Calculated properties

cubic Ag₇Te (Fm3̄m); r²SCAN; field gradient Vzz (Te) 0.00 ×10²¹ V/m²
orthorhombic Cs₂U₂S₅ (Cmce); r2SCAN+rVV10; mean Bader basin volume (Cs) 35.9 Å³; mean Bader basin volume (U) 19.0 Å³; mean Bader basin volume (S) 27.4 Å³
hexagonal GeNb₃S₆ (P6₃/mcm); r²SCAN (remark: metallic, and in good metals electrons carry most of the heat); bulk over shear modulus 1.38; longitudinal sound speed 5.45 km/s; transverse sound speed 3.31 km/s; mean sound speed 3.66 km/s; Debye temperature 403 K; minimum lattice thermal conductivity 0.92 W/(m K)
orthorhombic Pt₃Ag (Cmmm); r²SCAN; reflectance (450 nm) 64 %; reflectance (550 nm) 70 %; reflectance (633 nm) 73 %; reflectance (650 nm) 74 %
tetragonal NaHgPS₄ (I4̄); r2SCAN+rVV10 shifted to the HSE06 gap; refractive index at long wavelengths 2.18; electronic permittivity 4.76; refractive index at 589 nm 2.30; birefringence at long wavelengths 0.097; birefringence at 589 nm 0.091; Abbe number 13
CrPSe3 (Pnma); r2SCAN+rVV10; mean Bader basin volume (Cr) 10.6 Å³; mean Bader basin volume (P) 16.7 Å³; mean Bader basin volume (Se) 26.8 Å³
CaTeO3·H2O (P21/c); r2SCAN+rVV10; volume 12.3 Å³/atom
MgV6O15 (P1); r2SCAN+U; elastic constant (C11) 250 GPa; elastic constant (C12) 69.3 GPa; elastic constant (C13) 64.3 GPa; elastic constant (C22) 124 GPa; elastic constant (C23) 48.5 GPa; elastic constant (C33) 154 GPa
Zr6PdAl2 (P-62m); r²SCAN; states at the Fermi level 0.99 per eV per atom
monoclinic CdIr₂F₁₂ (C2/c); r²SCAN; electrons per atom (filled shells, Cd 4d) 10; band centre from the valence band top (filled shells, Cd 4d) -6.89 eV; electrons per atom (filled shells, Ir 5d) 6.0; band centre from the valence band top (filled shells, Ir 5d) -4.66 eV; electrons per atom (filled shells, F 2p) 5.5; band centre from the valence band top (filled shells, F 2p) -4.25 eV
orthorhombic IrB₂ (Pmmn); r²SCAN; formation energy -0.12 eV/atom
rhombohedral Na₃Tl₃VCl₈ (R3̄m); r2SCAN with spin–orbit coupling; orbital moments (spins along c, V) -0.027 μB; orbital moments (spins along a, V) -0.029 μB